DFT results

ScW2Re2C4 [P-3m1], along: 0 0 1; DFT (r2SCAN); ideal tensile strength along the c axis: 58.0 GPa; strain at ultimate tensile strength (UTS): 13 %
Ag2TiNbS4 [P21/c]; r²SCAN+rVV10; formation enthalpy: -1.03 eV per atom
WCu3As4 [P-6m2]; r²SCAN+rVV10; theoretical band-gap energy: 0.00 eV
Pt2TiGe [P63/mmc]; DFT (r2SCAN); formation enthalpy: -0.74 eV per atom
MoSiO5 [P21]; r²SCAN+rVV10; density ρ: 3.76 g/cm3; signed distance to the hull of all other phases (positive above): 18 meV per atom; cohesion energy: 6.07 eV per atom
YMn2Cm2O4NCl2 [P-4m2]; DFT (r2SCAN); volume per atom: 16.7 A^3/atom
Sr2Al2HfO7 [P-421m], (201) surface; DFT (r2SCAN); surface formation energy: 1.04 J/m²
ScTaO3S [C2/m]; r²SCAN+rVV10; signed distance to the hull of all other phases (positive above): 67 meV per atom
PdPt9 [P-6m2]; DFT (r2SCAN) (remark: the magnetic order is undecided); maximum local magnetic moment: 0.24 Bohr magnetons; saturation magnetization: 0.15 T; abs(P(E_F)): 12 %; energy of the lowest non-ferromagnetic order relative to the ferromagnetic state: 1 meV per magnetic atom
LiZnScN2 [P3m1]; DFT (r2SCAN); formation enthalpy: -1.05 eV per atom
Zn2PN3 [Cc]; DFT (r2SCAN); bulk modulus B: 193 GPa
Mg2Mn2C3 [C2/m], (001) face; DFT (r2SCAN); surface formation energy: 1.57 J/m²
K2CoO3 [Cmcm]; r²SCAN+U; density ρ: 2.85 g/cm3; signed distance to the hull of all other phases (positive above): 31 meV per atom
BiFe2SbO6 [R3]; r²SCAN+U; magnetic moment: 0.00 Bohr magnetons per atom
TiAu4 [I4/m]; DFT (r2SCAN); theoretical band-gap energy: 0.00 eV
Ag2TaSbO6 [Imma], (301) face; DFT (r2SCAN) (remark: may be polar); surface formation energy: 1.07 J/m²